Computed values

Sr2MnCuSi2 (P4/nmm) was studied in DFT-r2SCAN, where its maximum local magnetic moment equals 3.86 μ_B, its saturation magnetisation μ_0M_s equals 0.00 T, its magnitude of the spin polarization at the Fermi level equals 0.0 % and its magnetic energy difference ΔE = E_other − EFM (lowest-energy other order) equals -280.7 meV per magnetic atom.

PdPtCuGa (I-4m2) was studied in DFT-r2SCAN, where its mass density equals 13.08 g cm⁻³, its cohesive energy per atom equals 4.65 eV atom⁻¹ and its electronic density of states at the Fermi level N(EF) equals 0.22 per eV per atom.